Calculated properties

ScSbSe3 (space group R3m) | rVV10 | volume 26.4 Å³ per atom
HgZnSeTe (space group P1), neutral Zn vacancy (next to 2 Se and 2 Te), 32-atom cell, from the pure elements | GGA-PBEsol | defect formation energy 2.33 eV
(101) W2Ca3N6 surface (space group I4/mmm), film 7.6 angstroms in thickness | HSE | ionization potential 4.76 eV
PtHf2Ge2 (space group C2/m) | r²SCAN | density of states within about 0.2 eV of the Fermi level 0.361 states/eV per atom
Sn3TeSeS2 (space group P-1) | DFT-LDA | density of states within about 0.4 eV of the Fermi level 0.364 states/eV per atom
SnPb6Te7 (space group R-3), substitutional Cl on the Te site (Cl(Te)) (next to 5 Pb and 1 Sn), on 1 of 14 sublattice sites | GGA-PBEsol (remark: doubtful) | substitution energy -0.69 eV
Mg4CaBa3P4H4 (space group I4mm) | r²SCAN | mean electron mass 0.54 electron masses
(11-20) AlV2N surface (space group R-3m), film 5.7 angstroms in thickness | r²SCAN | surface energy 2.30 J/m²
HfSbSe4 (space group C2/m), freestanding sheet, layer count 4 | optB88-vdW | density of states within about 0.2 eV of the Fermi level 0.451 states/eV per atom
AlCuCoTi (space group F-43m), substitutional W on the Ti site (W(Ti)), on 1 of 8 sublattice sites | DFT-LDA | density of states within about 0.4 eV of the Fermi level 0.730 states/eV per atom
(110) CuPdTiHf surface (space group P4mm), film 9.1 angstroms in thickness | HSE (remark: doubtful: it includes the strain energy of another functional's geometry) | surface energy 1.80 J/m²
Ga7N2P3As2 (space group P1), neutral vacancy on the Ga sublattice (V(Ga)) (site 6 of 7), 28-atom supercell | HSE | calculated gap between filled and empty levels 0.000 eV | largest spin moment on one atom 0.231 μB